DFT results

At the r²SCAN+rVV10 level, a free-standing (-111) film of 5 cation layers cut from monoclinic (P21/c) Hf0.5Zr0.5O2 (Hf and Zr in alternate planes, with 2 × (O replaced by 2 F) on each face per 44 Å² cell) (remark: not checked against measurements) shows a mean bond length of F bound to 1 cation (at the face with the lower vacuum level) of 1.93 Å, a mean Bader charge of F bound to 1 cation (at the face with the lower vacuum level) of -0.71 e, a mean bond distance from F to its 2 nearest-neighbor cations at the surface where the vacuum level is lower of 2.16 Å, an average Bader charge of F bonded to 2 cations at the surface with the lower vacuum level of -0.75 e, a mean bond distance from F to its 3 nearest-neighbor cations at the surface where the vacuum level is lower of 2.22 Å and an average Bader charge of F bonded to 3 cations at the surface with the lower vacuum level of -0.78 e. At the r²SCAN+rVV10 level, a T-phase (P42/nmc) ZrO2 (101) film with 5 layers of metal ions and vacuum on both sides (orientation given for a 3.6 × 3.6 × 5.2 Å bulk cell, top and bottom each with 2 × (O exchanged for 2 F) per 45 Å²) (remark: not checked against measurements) shows a bond length averaged over surface fluorine atoms attached to 1 cation of 1.89 Å, a mean Bader charge on surface fluorine atoms coordinated to 1 cation of -0.66 e, an average surface M–F_3c bond length of 2.34 Å, an average Bader charge of 3-fold coordinated surface F of -0.78 e, an average surface M–O_3c bond length of 2.12 Å and an average Bader charge of 3-fold coordinated surface O of -1.29 e. At the r²SCAN+rVV10 level, a free-standing (101) film of 8 cation layers cut from tetragonal (P42/nmc) HfO2 (indexed on a 3.6 × 3.6 × 5.2 Å cell, with 4 × (O replaced by 2 F) on each face per 45 Å² cell) (remark: not checked against measurements; it may have no barrier to the lower form; only metastable) shows a mean bond length of F bound to 1 cation (at the face with the higher vacuum level) of 1.89 Å, a mean Bader charge of F bound to 1 cation (at the face with the higher vacuum level) of -0.66 e, a ⟨M–F⟩ bond length of 2-coordinated F at the higher-vacuum-level termination of 2.13 Å, a ⟨q_Bader⟩ of F bound to 2 cations at the higher-E_vac surface of -0.73 e, a ⟨M–F⟩ bond length of 3-coordinated F at the higher-vacuum-level termination of 2.20 Å and a ⟨q_Bader⟩ of F bound to 3 cations at the higher-E_vac surface of -0.78 e.